First-principles data

CoPt₃Pd₈Ni₄ (space group R3m) was studied in EAM (force field) (remark: doubtful: the cell and its end members may not have kept one structure), where its energy of mixing from CoPd2Ni and PtPd2Ni in the R3m structure equals -1.587 meV/atom.